Computed values

r2SCAN with HSE06 band edges gives antisite zirconium on the palladium sublattice in Bi$_{2}$PdZrO$_{6}$ (C2) (remark: further charges may be stable) a (+2/+1) thermodynamic transition level above the valence band edge of 1.76 eV and a (+2/+1) thermodynamic transition level below the conduction band edge of 0.85 eV. DD-RSH-CAM gives selenium substituting for phosphorus in FeSi$_{4}$P$_{4}$ (P1) (crystallographic site 1a located at 0.16, 0.01, 0.31) a (+1/0) thermodynamic transition level above the valence band edge of 1.41 eV and a (+1/0) thermodynamic transition level below the conduction band edge of 0.04 eV. r2SCAN with HSE06 band edges predicts that an oxygen vacancy in TaVO$_{5}$ (P2$_{1}$/c) (4e site (0.01, 0.52, 0.26)) (remark: further charges may be stable) has a (+2/+1) thermodynamic transition level above the valence band edge of 3.03 eV and a (+2/+1) thermodynamic transition level below the conduction band edge of 0.58 eV. r2SCAN with HSE06 band edges predicts that hydrogen in an interstitial position in MgCdSi$_{2}$P$_{4}$ (I$\bar{4}$) has a (+1/−1) thermodynamic transition level above the valence band edge of 1.54 eV and a (+1/−1) thermodynamic transition level below the conduction band edge of 0.57 eV. hybrid DFT (HSE06) predicts that Br on Se's site in TeSe2 (R-3m) has a (+1/0) thermodynamic transition level above the valence band edge of 0.41 eV and a (+1/0) thermodynamic transition level below the conduction band edge of 0.00 eV. hybrid DFT (HSE06) predicts that a fluorine vacancy in BaTiF$_{6}$ (R$\bar{3}$m) has a (+1/0) thermodynamic transition level above the valence band edge of 5.37 eV and a (+1/0) thermodynamic transition level below the conduction band edge of 1.35 eV. r2SCAN+rVV10 with HSE06 band edges predicts that antimony substituting for selenium in beta-InSe (P6$_{3}$/mmc) has a (0/−1) thermodynamic transition level above the valence band edge of 0.34 eV and a (0/−1) thermodynamic transition level below the conduction band edge of 0.86 eV. hybrid DFT (HSE06) gives antisite chlorine on the nitrogen sublattice in La(CN$_{2}$)Cl (P2$_{1}$/m) (2e site (0.12, 0.25, 0.88)) a (0/−2) thermodynamic transition level above the valence band edge of 3.77 eV, a (0/−2) thermodynamic transition level below the conduction band edge of 0.89 eV, a (−2/−4) thermodynamic transition level above the valence band edge of 4.20 eV and a (−2/−4) thermodynamic transition level below the conduction band edge of 0.46 eV. r2SCAN with HSE06 band edges predicts that zinc substituting for magnesium in B1 MgSe has a (+1/0) thermodynamic transition level above the valence band edge of 0.07 eV and a (+1/0) thermodynamic transition level below the conduction band edge of 2.58 eV. DD-RSH-CAM predicts that an oxygen vacancy in AlGeO$_{3}$ (P$\bar{3}$1m) has a (+2/+1) thermodynamic transition level above the valence band edge of 2.67 eV, a (+2/+1) thermodynamic transition level below the conduction band edge of 4.19 eV, a (+1/0) thermodynamic transition level above the valence band edge of 3.04 eV and a (+1/0) thermodynamic transition level below the conduction band edge of 3.82 eV. r2SCAN with HSE06 band edges predicts that an oxygen self-interstitial in β-K$_{2}$CO$_{3}$ has a (0/−1) thermodynamic transition level above the valence band edge of 2.28 eV, a (0/−1) thermodynamic transition level below the conduction band edge of 3.52 eV, a (−1/−2) thermodynamic transition level above the valence band edge of 3.35 eV and a (−1/−2) thermodynamic transition level below the conduction band edge of 2.45 eV. DD-RSH-CAM gives Sr vacancy in Sr2TbAlSe5 (Cmc21) (site 4a at 0 0.12 0) (remark: further charges may be stable; 4f levels left out) a (+2/0) thermodynamic transition level above the valence band edge of 0.79 eV, a (+2/0) thermodynamic transition level below the conduction band edge of 2.10 eV, a (0/−2) thermodynamic transition level above the valence band edge of 0.86 eV and a (0/−2) thermodynamic transition level below the conduction band edge of 2.03 eV.